First-principles data

ruthenium metal (#194), (0001) cleavage with Ta replacing Ru atoms at the fracture plane, Ta coverage of the plane 15.79 atoms nm⁻² or 1 per primitive 1×1 cell, no net cell charge, cleavage through a 2.13 Å interlayer gap by DFT-r2SCAN (remark: not checked against measurements; may be of another magnetic state) → change in the work of rigid separation from the pure host value, per tantalum atom 0.00 eV, σ$_{max}$ of the rigid traction–separation curve 38.8 GPa, peak traction change Δσ$_{max}$/σ$_{max}$,0 relative to the pure crystal 0.5 %